{"compound": "Sr2Cu2NpSe5", "space_group": "C2/m, monoclinic", "method": "r2SCAN+rVV10", "electron effective mass at 6° from the c axis [m₀]": 2.4, "effective mass of electrons along the crystallographic b axis [m₀]": 4.3, "electron effective mass at 6° from the normal to the bc plane [m₀]": 4.9}
{"compound": "Tl3HoSb2Se6", "space_group": "C2/m, monoclinic", "method": "r2SCAN+rVV10", "cell volume per atom [Å^3/atom]": 28}